Calculated properties

1. hexagonal Mg4PtAgGe2 [P-6m2, #187]: DFT (r2SCAN) D_calc 6.107 g/cm3, mean nearest-neighbor separation 2.686 Å, lattice constant a 4.436 Å, cell parameter along the c axis 8.704 Å, average distance from the Ag site to its 11 nearest neighbors 2.860 Å
2. tetragonal HfPdZn2 [P4/mmm, #123]: hybrid DFT (HSE06) lowest zone-center optical phonon frequency (negative if imaginary) 77.63 cm-1
3. hexagonal CaZnSn [P63mc, #186], at 0.5 GPa: DFT (r2SCAN) (remark: without LO-TO splitting) highest phonon wavenumber at q = 0 (without LO–TO splitting) 227 cm-1
4. Y2IrAuC [P4/mmm]: DFT (r2SCAN) formation energy from the elements -0.8 eV per atom
5. monoclinic Zn2HgSe2Te [Cm, #8]: DFT (LDA) bulk modulus B 58 GPa
6. trigonal Hf2SnSe6 [P-3m1, #164]: r²SCAN+rVV10+SOC formation energy from the elements -1.2 eV per atom
7. monoclinic GaAl3N3P [Cm, #8], -1.5% (010) biaxial strain: HISS volume per atom 12 A^3/atom
8. trigonal NbWHfC3 [P3m1, #156]: hybrid DFT (HSE06) average DOS within approximately ±0.2 eV of the Fermi level 0.327 states/eV per atom, Voigt–Reuss–Hill shear modulus 71.46 GPa, Hill Young's modulus E_H 193.5 GPa, C11 315.4 GPa, C12 180.9 GPa, C13 164.5 GPa
9. rhombohedral SrMgAuGa [R3m, #160]: DFT (LDA) computed energy band gap 0.0 eV
10. tetragonal BaSrGa2Sn2 [P4mm, #99]: DFT (r2SCAN) formation energy from the elements -0.4 eV per atom
11. tetragonal CsZn4BiAs2 [P4/mmm, #123], at 2 GPa: DFT-PBEsol average DOS within approximately ±0.2 eV of the Fermi level 0.173 states/eV per atom
12. tetragonal GaAl2As3 [I-4m2, #119]: optPBE-vdW computed energy band gap 1.0 eV